First-principles data

We ran r²SCAN on tetragonal SrCa₂Ag (P4/mmm) and found that its DOS at the Fermi level is 0.49 per eV per atom and its band-structure Sommerfeld coefficient γ_band is 4.56 mJ/(mol K²).

When Sr-åkermanite (Sr₂MgSi₂O₇) is calculated with r²SCAN, the powder SHG coefficient is 0.01 pm/V, the maximum second-order NLO coefficient d for co-polarized fundamental and SH waves is 0.02 pm/V and the Miller's ratio is 0.002 pm/V.

We ran r2SCAN with HSE06 band edges on an Ag self-interstitial in tetragonal Ag₂CdO₄ (I4₁/a) (in equilibrium with the host's decomposition products) and found that its defect formation energy at the valence band maximum (q = +1) is 0.91 eV.

When T′-type La₃Ni₂O₆ is calculated with r2SCAN+U, the occupation n_5d per La atom is 1.2, the barycentre of the filled part of the La 5d band referenced to the valence band edge E_v is -2.92 eV, the occupation n_4f per La atom is 0.2, the barycentre of the filled part of the La 4f band referenced to the valence band edge E_v is -1.90 eV, the occupation n_3d per Ni atom is 8.4 and the barycentre of the filled part of the Ni 3d band referenced to the valence band edge E_v is -2.66 eV.

We ran r2SCAN with HSE06 band edges on a Sn-on-Mg antisite defect in orthorhombic MgSn₂O₃ (Pnma) (at the allowed chemical potentials that minimize its formation energy) and found that its defect formation energy at the valence band maximum (q = +2) is 0.07 eV.

We ran r²SCAN on Zn substituting for Ga complexed with Si substituting for As in GaAs and found that its ΔE relative to the closest pair (lowest found, q = -2, d = 4.7 Å) is -0.34 eV.

When monoclinic Bi₂Mo₃O₁₂ (P2₁/c) is calculated with r²SCAN, the m_pol (holes) is 4.9 m0.

We ran r2SCAN+rVV10 with HSE06 band edges on an In self-interstitial in orthorhombic ScInTe₃ (Cmc2₁) (at the allowed chemical potentials that minimize its formation energy) (remark: further charges may be stable) and found that its defect formation energy at the valence band maximum (q = +3) is 0.66 eV.